DFT results

Crystal  Space group  Functional  Average volume per atom [Å³/atom]
monoclinic La3Al2Tl2Sn2  Cm, #8  DFT (PBEsol)  27.3
Si4C3Sn  Cm  GFN1-xTB (tight binding)  13.9